compound  system  functional  remark  result
amorphous In-Ga-Zn oxide (In:Ga:Zn = 1:2:1)  O atom (bonded to 3 In; 3.04 Å from the defect) at interstitial H (charge -1; as a hydroxyl; nearest metals Ga at 2.3 Å, In at 2.4 Å, Ga at 2.6 Å, Zn at 2.6 Å and In at 2.6 Å)  DFT-r2SCAN  not checked against measurements; a learned potential made the glass; metals trap two of the electrons, and in HSE06 such forms are almost never as stable as charge +1; includes a lasting rearrangement of the glass; without the cell's charged background, about 0.2 eV higher per unit of positive charge; with the core hole its sign may differ  O 1s binding energy shift without final-state effects, relative to the O average in the defect-free film -0.54 eV; initial-state chemical shift of the O 1s XPS binding energy from the same atom's defect-free value 0.10 eV
a-InGaZnO4 obtained at a quenching rate of 270 K ps⁻¹  O atom (bonded to 1 In and 3 Zn; 2.71 Å from the defect) at an O vacancy holding one H (charge -1; as H on metal; the missing O was bonded to 1 In, 1 Ga and 2 Zn; nearest metals Zn at 1.8 Å, In at 2.0 Å, Ga at 2.2 Å, Zn at 2.3 Å and In at 3.4 Å)  DFT-r2SCAN  not checked against measurements; a learned potential made the glass; it may ionize in a larger cell; metals trap two of the electrons, and in HSE06 such forms are almost never as stable as charge +1; includes a lasting rearrangement of the glass; without the cell's charged background, about 0.2 eV higher per unit of positive charge; with the core hole its sign may differ  O 1s binding energy shift without final-state effects, relative to the O average in the defect-free film -0.08 eV; initial-state chemical shift of the O 1s XPS binding energy from the same atom's defect-free value -0.03 eV
amorphous In-Ga oxide (In:Ga = 1:5)  O atom (neighbours Ga at 1.89 Å (which has 4 O), Ga at 1.89 Å (4 O), Ga at 1.91 Å (5 O)), defect-free, quenched sample 1  DFT-r2SCAN  not checked against measurements; a learned potential made the glass  O 1s binding energy shift without final-state effects, relative to the O average in the defect-free film 0.21 eV
amorphous Ga2O3  O atom (bonded to 3 Ga; 3.50 Å from the defect) at an O vacancy (charge 0; the missing O was bonded to 3 Ga; nearest metals Ga at 1.6 Å, Ga at 1.6 Å, Ga at 1.9 Å, Ga at 3.4 Å and Ga at 3.5 Å)  DFT-r2SCAN  not checked against measurements; a learned potential made the glass; with the core hole its sign may differ  O 1s binding energy shift without final-state effects, relative to the O average in the defect-free film -0.17 eV; initial-state chemical shift of the O 1s XPS binding energy from the same atom's defect-free value -0.17 eV
amorphous mixed oxide of indium, gallium and zinc in the atomic proportions 4:2:3  O atom (bonded to 1 In, 1 Ga and 1 Zn; 3.04 Å from the defect) at an O vacancy (charge +2; the missing O was bonded to 3 In and 1 Ga; nearest metals In at 2.0 Å, In at 2.4 Å, In at 2.7 Å, Ga at 2.9 Å and In at 3.2 Å)  DFT-r2SCAN  not checked against measurements; a learned potential made the glass; without the cell's charged background, about 0.2 eV higher per unit of positive charge; with the core hole its sign may differ  O 1s binding energy shift without final-state effects, relative to the O average in the defect-free film -0.02 eV; initial-state chemical shift of the O 1s XPS binding energy from the same atom's defect-free value 0.21 eV
amorphous mixed oxide of indium, gallium and zinc in the atomic proportions 2:1:1  O atom (bonded to 4 In; 2.78 Å from the defect) at interstitial H (charge +1; as a hydroxyl; nearest metals Zn at 2.5 Å, In at 2.5 Å, In at 2.6 Å, Ga at 2.7 Å and In at 3.1 Å)  DFT-r2SCAN  not checked against measurements; a learned potential made the glass; without the cell's charged background, about 0.2 eV higher per unit of positive charge; with the core hole its sign may differ  O 1s binding energy shift without final-state effects, relative to the O average in the defect-free film 0.15 eV; initial-state chemical shift of the O 1s XPS binding energy from the same atom's defect-free value 0.27 eV
amorphous mixed oxide of indium, gallium and zinc in the atomic proportions 1:1:2  O atom (bonded to 1 In and 3 Zn; 3.11 Å from the defect) at interstitial H (charge +1; as a hydroxyl; nearest metals Zn at 2.3 Å, In at 2.5 Å, Zn at 2.6 Å, In at 2.7 Å and Zn at 3.2 Å)  DFT-r2SCAN  not checked against measurements; a learned potential made the glass; without the cell's charged background, about 0.2 eV higher per unit of positive charge; with the core hole its sign may differ  O 1s binding energy shift without final-state effects, relative to the O average in the defect-free film 0.35 eV; initial-state chemical shift of the O 1s XPS binding energy from the same atom's defect-free value 0.00 eV
amorphous In2O3  O atom (bonded to 4 In; 3.95 Å from the defect) at an O vacancy holding one H (charge +1; as H on metal; the missing O was bonded to 4 In; nearest metals In at 2.0 Å, In at 2.5 Å, In at 2.6 Å, In at 3.0 Å and In at 3.7 Å)  DFT-r2SCAN  not checked against measurements; a learned potential made the glass; without the cell's charged background, about 0.2 eV higher per unit of positive charge; with the core hole its sign may differ  O 1s binding energy shift without final-state effects, relative to the O average in the defect-free film 1.17 eV; initial-state chemical shift of the O 1s XPS binding energy from the same atom's defect-free value 0.29 eV
amorphous mixed oxide of indium, gallium and zinc in the atomic proportions 1:3:2  O atom (bonded to 2 Ga and 1 Zn; 2.85 Å from the defect) at interstitial H (charge +1; as a hydroxyl; nearest metals Ga at 2.3 Å, Zn at 2.4 Å, Ga at 3.3 Å, Zn at 3.3 Å and Zn at 3.4 Å)  DFT-r2SCAN  not checked against measurements; a learned potential made the glass; without the cell's charged background, about 0.2 eV higher per unit of positive charge; with the core hole its sign may differ  O 1s binding energy shift without final-state effects, relative to the O average in the defect-free film 0.09 eV; initial-state chemical shift of the O 1s XPS binding energy from the same atom's defect-free value 0.09 eV